Calculated properties

GaAlAs2 (P-4m2) with Se on 6.25% of the As sites (1.4×10²¹ cm⁻³), ordered alloy, periodic array of neutral dopants, at the undoped r2SCAN lattice, no spin-orbit coupling by DFT (r2SCAN) (remark: not checked against measurements) -> number of free electrons per dopant atom 1
amorphous LaAlO3, reaction Al-O + H2 → Al-H + H-O of one molecule with one Al-O bond, at the bond with the lowest transition state found by PBE0-D3(BJ) on r2SCAN+rVV10 geometries (remark: barely checked against measurements; a learned potential made the glass; probably about 0.2 eV too low, to judge by coupled cluster on molecules; the search is unsure in glasses with a metal; the molecule may have easier ways to react; the attacked bond doesn't fully break) -> activation energy relative to the molecule's lowest-energy state next to the bond 0.89 eV
ordered Ga₀.₈₇₅Al₀.₁₂₅As [F4̄3m], point defect Sr_Al, ordered compound, μi set to the pure elements by r2SCAN with HSE06 band edges (remark: not converged with the cell's size; not checked against measurements) -> defect formation energy at mid-gap 1.52 eV, lowest-formation-energy charge state at midgap -1 e
dicobalt silicide [Pnma], random distribution of silicon vacancies, 12.0 per 100 lattice sites, i.e. 36% of the Si sublattice, ferromagnetic initialization by DFT-PBEsol (remark: the lattice partly rebuilt itself on relaxing; a cell changed shape, which a film might not allow; not fully relaxed) -> atomic RMSD from ideal lattice sites 0.72 angstrom, largest eigenvalue of the strain tensor relative to the volume-matched perfect crystal, in any cell, accurate to within 2 points 5.6 %
GaN(10-10), with one NH2 on each top Ga and one H on each top N, surface N atom (bonded to 2 H and Ga, and to Mo of the adsorbate; 0.1 Å above the adsorbate-free surface's top heavy atom) beside intact adsorbed MoO2Cl2, coverage 1.01 per nm² by PBEsol ΔSCF on r2SCAN+rVV10 geometries (remark: its lab check passed, but had no case like this) -> N 1s binding energy (referenced to the vacuum level of the adsorbate-free surface, calibrated to one measured line) 402.29 eV, N 1s BE shift from the substrate signal 1.06 eV
gas-phase dissociative ionization e⁻ + GaMe(NMe2)2 → GaMe(NMe2) + NMe2⁺ (rearranged) + 2 e⁻ by PBE0-D3(BJ)//ωB97X-D3(BJ) (remark: not checked against measurements) -> thermochemical threshold at 0 K 8.93 eV
P42/mnm phase of SnO₂ containing 1.7×10²¹ selenium atoms per cm³ in place of 3.12% of its oxygen atoms, neutral dopant array, unrelaxed cell (undoped r2SCAN lattice), site symmetry m, SOC off by DFT (r2SCAN) (remark: not checked against measurements; another form is close in energy, and other methods may prefer it) -> computed Ē_IB − E_VBM of the lowest in-gap impurity band 0.32 eV, computed EIB,bottom − EV for the lowest impurity band in the gap 0.20 eV, computed top of the lowest impurity band in the gap above the valence band edge 0.44 eV, filling of the first impurity band in the gap 100 %, Se-projected weight of the lowest gap impurity band 24 %, localization on the atoms neighbouring Se of the lowest in-gap impurity band 10 %
reaction AlH(acac)* → Al(acac)* + H* on Al/Cu-terminated θ-CuAl2(101), acac: acetylacetonate by harmonic transition-state theory on optB88-vdW//rev-vdW-DF2 (remark: the same calculation in rev-vdW-DF2 missed its lab check on barriers) -> log10(kf/s⁻¹) at 200 °C 5.8, log10(kf/s⁻¹) at 300 °C 7.5, log10(kf/s⁻¹) at 400 °C 8.6, log10 of the reverse reaction rate per site in s⁻¹ at unit coverages and 300 °C 11.0
amorphous In-Ga-Zn-O (In:Ga:Zn = 2:1:3), O atom (bonded to 1 In and 3 Zn at 1.95 to 2.13 Å), undefected host, quenched structure no. 6 by DFT (r2SCAN) (remark: such values missed their lab check; a learned potential made the glass) -> nuclear quadrupole coupling constant C_Q of ¹⁷O 2.56 MHz, asymmetry parameter η of the electric field gradient tensor 0.62
La,Ta co-doped antipolar orthorhombic Pbca ZrO₂ with 6.25% La and 6.25% Ta on the cation sites, εxx = εyy = 0% referred to the polar phase's (001) plane, this phase's own lowest-energy orientation, one SQS realization, Zr₂₈La₂Ta₂O₆₄ by DFT (r2SCAN) (remark: not checked against measurements) -> pseudocubic short-axis length 5.079 angstrom, middle pseudocubic lattice parameter 5.108 angstrom, longest cell edge in the pseudocubic setting 5.309 angstrom
interstitial Li in amorphous HfAl₂O₅, charge state +1, ground-state site in each structural model, averaged over models by DFT (r2SCAN) (remark: this method missed its lab check; a learned potential made the glass) -> distance from Li to its nearest neighbor 1.86 angstrom
clean monoclinic HfO₂(001) slab, C atom (in C2H6N; bonded to 3 H and N; one of 2 alike) of reacted SiH(NMe2)3 (split into C4H13N2Si (on Hf and O) and C2H6N (on Hf)), coverage = 0.95/nm2 by PBEsol ΔSCF on r2SCAN+rVV10 geometries (remark: its lab check passed, but had no case like this; the surface is metastable, as it has a lower form; other products may be lower) -> C 1s binding energy (referenced to the vacuum level of the adsorbate-free surface, calibrated to one measured line) 290.61 eV